Calculated properties

Q: What does MACE-MPA-0 (machine-learned potential) give for rocksalt zinc(II) sulfide?
A: The total energy with respect to the P63mc structure (form 1) is 311.1 meV atom⁻¹.